First-principles data

When Ag2KCsTe2 (space group P-3m1) is calculated with PBEsol, the elastic modulus C13 is 11.33 GPa, the elastic modulus C33 is 26.54 GPa, the elastic modulus C44 is 12.03 GPa, the Poisson's ratio (Hill) is 0.257, the longitudinal wave speed cL in a polycrystal is 2.988 km/s and the polycrystalline shear wave velocity is 1.708 km/s.

When Al2CuAsS2 (space group I-4m2) is calculated with LDA, the elastic modulus C13 is 70.57 GPa, the elastic modulus C33 is 117.1 GPa, the elastic modulus C44 is 46.10 GPa, the Poisson's ratio (Hill) is 0.317, the longitudinal wave speed cL in a polycrystal is 6.083 km/s and the polycrystalline shear wave velocity is 3.146 km/s.

We ran PBEsol on Pb2AcAgSe4 (space group I4/mmm) and found that its elastic modulus C13 is 23.61 GPa, its elastic modulus C33 is 107.9 GPa, its elastic modulus C44 is 11.40 GPa, its Poisson's ratio (Hill) is 0.324, its longitudinal wave speed cL in a polycrystal is 3.284 km/s and its polycrystalline shear wave velocity is 1.676 km/s.

When AlB4N5 (space group R3m) is calculated with PBEsol, the elastic modulus C13 is 93.65 GPa, the elastic modulus C33 is 869.3 GPa, the elastic modulus C44 is 178.7 GPa, the Poisson's ratio (Hill) is 0.200, the empirically estimated Vickers hardness is 36.55 GPa and the longitudinal wave speed cL in a polycrystal is 13.68 km/s.

We ran PBEsol on VCrC (space group P3m1) and found that its elastic modulus C13 is 128.0 GPa, its elastic modulus C33 is 490.5 GPa, its elastic modulus C44 is 115.7 GPa, its Poisson's ratio (Hill) is 0.241, its longitudinal wave speed cL in a polycrystal is 8.504 km/s and its polycrystalline shear wave velocity is 4.967 km/s.

We ran rVV10 on VHfS2Te2 (space group P-3m1) and found that its elastic modulus C13 is 22.35 GPa, its elastic modulus C33 is 60.70 GPa, its elastic modulus C44 is 18.21 GPa, its maximum site-projected spin moment is 1.399 μ_B and its Poisson's ratio (Hill) is 0.350.

We ran PBEsol on NiCrSe2 (space group P-31m) (remark: not the ground state) and found that its elastic modulus C13 is 80.60 GPa, its elastic modulus C33 is 137.2 GPa, its elastic modulus C44 is 32.10 GPa, its maximum site-projected spin moment is 2.920 μ_B, its Poisson's ratio (Hill) is 0.369 and its longitudinal wave speed cL in a polycrystal is 4.393 km/s.

We ran HSE06 on AlZnBa2 (space group P4/mmm) and found that its elastic modulus C13 is 14.58 GPa, its elastic modulus C33 is 37.53 GPa, its elastic modulus C44 is 21.35 GPa, its Poisson's ratio (Hill) is 0.202, its longitudinal wave speed cL in a polycrystal is 3.212 km/s and its polycrystalline shear wave velocity is 1.964 km/s.

We ran PBEsol on Zn2AgLa (space group R3m) and found that its elastic modulus C13 is 56.83 GPa, its elastic modulus C33 is 69.14 GPa, its elastic modulus C44 is 18.94 GPa, its intraband plasma frequency ωp (isotropic average) is 4.300 eV, its unscreened plasma energy in the basal plane is 4.910 eV and its Drude plasma frequency for light polarized along c is 2.692 eV.

We ran PBEsol on AlMo (space group P4/nmm) and found that its elastic modulus C13 is 131.6 GPa, its elastic modulus C33 is 260.3 GPa, its elastic modulus C44 is 130.4 GPa, its Poisson's ratio (Hill) is 0.252, its longitudinal wave speed cL in a polycrystal is 6.843 km/s and its polycrystalline shear wave velocity is 3.939 km/s.

We ran PBEsol on Fe4V (space group I4/mmm) (remark: doubtful) and found that its elastic modulus C13 is 150.9 GPa, its elastic modulus C33 is 318.8 GPa, its elastic modulus C44 is 108.6 GPa, its maximum site-projected spin moment is 2.449 μ_B, its Poisson's ratio (Hill) is 0.297 and its longitudinal wave speed cL in a polycrystal is 6.519 km/s.

When CdZn4SSe4 (space group I-4m2) is calculated with PBEsol, the elastic modulus C13 is 53.85 GPa, the elastic modulus C33 is 87.50 GPa, the elastic modulus C44 is 34.60 GPa, the Poisson's ratio (Hill) is 0.323, the longitudinal wave speed cL in a polycrystal is 4.332 km/s and the polycrystalline shear wave velocity is 2.215 km/s.

We ran PBEsol on TaNa3Se4 (space group I-42m) and found that its elastic modulus C13 is 17.49 GPa, its elastic modulus C33 is 24.05 GPa, its elastic modulus C44 is 3.60 GPa, its Poisson's ratio (Hill) is 0.413, its longitudinal wave speed cL in a polycrystal is 2.615 km/s and its polycrystalline shear wave velocity is 1.006 km/s.

We ran HSE06 on ZnCdMg2S4 (space group I-42m) and found that its elastic modulus C13 is 53.76 GPa, its elastic modulus C33 is 78.03 GPa, its elastic modulus C44 is 33.07 GPa, its Poisson's ratio (Hill) is 0.337, its longitudinal wave speed cL in a polycrystal is 5.358 km/s and its polycrystalline shear wave velocity is 2.656 km/s.

When B5P3AsSb (space group R3m) is calculated with GFN1-xTB (tight binding), the elastic modulus C13 is 59.11 GPa, the elastic modulus C33 is 344.9 GPa, the elastic modulus C44 is 103.0 GPa, the Poisson's ratio (Hill) is 0.194, the empirically estimated Vickers hardness is 17.88 GPa and the longitudinal wave speed cL in a polycrystal is 8.454 km/s.

We ran PBEsol on In3VZr2 (space group R-3m) and found that its elastic modulus C13 is 70.71 GPa, its elastic modulus C33 is 206.8 GPa, its elastic modulus C44 is 77.02 GPa, its maximum site-projected spin moment is 0.852 μ_B, its Poisson's ratio (Hill) is 0.248 and its longitudinal wave speed cL in a polycrystal is 5.053 km/s.

We ran HSE06 on magnesium gallium selenide (MgGa2Se4) (space group I-4) and found that its elastic modulus C13 is 32.39 GPa, its elastic modulus C33 is 55.46 GPa, its elastic modulus C44 is 31.04 GPa, its Poisson's ratio (Hill) is 0.272, its longitudinal wave speed cL in a polycrystal is 3.867 km/s and its polycrystalline shear wave velocity is 2.165 km/s.

When Ti2PdN (space group R3m) is calculated with PBEsol, the elastic modulus C13 is 123.3 GPa, the elastic modulus C33 is 376.5 GPa, the elastic modulus C44 is 52.70 GPa, the intraband plasma frequency ωp (isotropic average) is 3.389 eV, the unscreened plasma energy in the basal plane is 3.868 eV and the Drude plasma frequency for light polarized along c is 2.127 eV.

We ran HSE06 on BiScCa2O6 (space group R-3) and found that its elastic modulus C13 is 78.65 GPa, its elastic modulus C33 is 167.2 GPa, its elastic modulus C44 is 74.74 GPa, its Poisson's ratio (Hill) is 0.267, its longitudinal wave speed cL in a polycrystal is 6.532 km/s and its polycrystalline shear wave velocity is 3.682 km/s.

When TaNiAl (space group P-6m2) is calculated with PBEsol, the elastic modulus C13 is 122.0 GPa, the elastic modulus C33 is 288.7 GPa, the elastic modulus C44 is 84.49 GPa, the Poisson's ratio (Hill) is 0.304, the longitudinal wave speed cL in a polycrystal is 5.359 km/s and the polycrystalline shear wave velocity is 2.845 km/s.

When ScZnS2 (space group R-3m) is calculated with PBEsol, the elastic modulus C13 is 43.40 GPa, the elastic modulus C33 is 169.4 GPa, the elastic modulus C44 is 39.53 GPa, the intraband plasma frequency ωp (isotropic average) is 3.165 eV, the unscreened plasma energy in the basal plane is 2.984 eV and the Drude plasma frequency for light polarized along c is 3.498 eV.

We ran LDA on Cd3ZnS3Se (space group R3m) and found that its elastic modulus C13 is 47.15 GPa, its elastic modulus C33 is 107.2 GPa, its elastic modulus C44 is 18.37 GPa, its Poisson's ratio (Hill) is 0.357, its longitudinal wave speed cL in a polycrystal is 4.319 km/s and its polycrystalline shear wave velocity is 2.037 km/s.

When Ag2CaSe2 (space group P-3m1) is calculated with PBEsol, the elastic modulus C13 is 42.49 GPa, the elastic modulus C33 is 89.56 GPa, the elastic modulus C44 is 25.60 GPa, the Poisson's ratio (Hill) is 0.324, the longitudinal wave speed cL in a polycrystal is 3.876 km/s and the polycrystalline shear wave velocity is 1.977 km/s.

When MoNi2Ru (space group P4/mmm) is calculated with PBEsol, the elastic modulus C13 is 207.8 GPa, the elastic modulus C33 is 370.5 GPa, the elastic modulus C44 is 168.9 GPa, the intraband plasma frequency ωp (isotropic average) is 6.471 eV, the unscreened plasma energy in the basal plane is 6.787 eV and the Drude plasma frequency for light polarized along c is 5.787 eV.

When ZnMgSeTe (space group R3m) is calculated with PBEsol, the elastic modulus C13 is 30.66 GPa, the elastic modulus C33 is 79.35 GPa, the elastic modulus C44 is 14.37 GPa, the Poisson's ratio (Hill) is 0.335, the longitudinal wave speed cL in a polycrystal is 4.019 km/s and the polycrystalline shear wave velocity is 2.004 km/s.

We ran PBEsol on WPt3 (space group P4/mmm) and found that its elastic modulus C13 is 231.6 GPa, its elastic modulus C33 is 432.4 GPa, its elastic modulus C44 is 117.9 GPa, its Poisson's ratio (Hill) is 0.328, its longitudinal wave speed cL in a polycrystal is 4.621 km/s and its polycrystalline shear wave velocity is 2.340 km/s.

When Mg5S4Se (space group R3m) is calculated with PBEsol, the elastic modulus C13 is 37.54 GPa, the elastic modulus C33 is 91.38 GPa, the elastic modulus C44 is 14.78 GPa, the Poisson's ratio (Hill) is 0.358, the longitudinal wave speed cL in a polycrystal is 5.786 km/s and the polycrystalline shear wave velocity is 2.724 km/s.

We ran PBEsol on ZrLa2CaO6 (space group R-3) and found that its elastic modulus C13 is 40.14 GPa, its elastic modulus C33 is 139.3 GPa, its elastic modulus C44 is 47.74 GPa, its Poisson's ratio (Hill) is 0.263, its longitudinal wave speed cL in a polycrystal is 5.520 km/s and its polycrystalline shear wave velocity is 3.129 km/s.

When IrCu (space group P4/nmm) is calculated with LDA, the elastic modulus C13 is 225.5 GPa, the elastic modulus C33 is 292.4 GPa, the elastic modulus C44 is 164.5 GPa, the Poisson's ratio (Hill) is 0.303, the longitudinal wave speed cL in a polycrystal is 5.068 km/s and the polycrystalline shear wave velocity is 2.693 km/s.

We ran GAM on CdRbP (space group P6_3/mmc) and found that its elastic modulus C13 is 6.98 GPa, its elastic modulus C33 is 33.93 GPa, its elastic modulus C44 is 11.31 GPa, its Poisson's ratio (Hill) is 0.224, its longitudinal wave speed cL in a polycrystal is 3.524 km/s and its polycrystalline shear wave velocity is 2.102 km/s.

When Pb2SrSe3 (space group P-3m1) is calculated with PBEsol, the elastic modulus C13 is 39.69 GPa, the elastic modulus C33 is 75.22 GPa, the elastic modulus C44 is 43.43 GPa, the Poisson's ratio (Hill) is 0.266, the longitudinal wave speed cL in a polycrystal is 3.547 km/s and the polycrystalline shear wave velocity is 2.004 km/s.

We ran PBEsol on CdLaMg2P3 (space group P6_3/mmc) and found that its elastic modulus C13 is 32.98 GPa, its elastic modulus C33 is 103.4 GPa, its elastic modulus C44 is 25.40 GPa, its Poisson's ratio (Hill) is 0.279, its longitudinal wave speed cL in a polycrystal is 5.266 km/s and its polycrystalline shear wave velocity is 2.914 km/s.